First-principles data

HSE06 run on Ag2CaSe2 (No. 164), strontium atom occupying a calcium lattice site (Sr_Ca), 1 out of 6 finished: computed largest gap near EF = 1.521 eV, computed ε(lowest unoccupied) − ε(highest occupied) = 1.521 eV
HSE06 run on CrGa2Ir(110) slab (No. 225), 6.4 Å slab finished: D(E) averaged from about 0.2 eV below to about 0.2 eV above EF = 0.321 states/eV per atom, spin polarization around the Fermi energy = -3.51 %, largest local spin magnetic moment μ_spin = 3.769 μ_B
r2SCAN run on Al4As5In4P3 (No. 8), neutral phosphorus antisite on the arsenic site (P_As) (site 2 of 5), 32-atom supercell, referenced to the pure elements finished: E_form = -0.08 eV
BEEF-vdW run on Au2Ga2LaZn(11-20) slab (No. 164), 8.7 Å slab finished: D(E) averaged from about 0.2 eV below to about 0.2 eV above EF = 0.681 states/eV per atom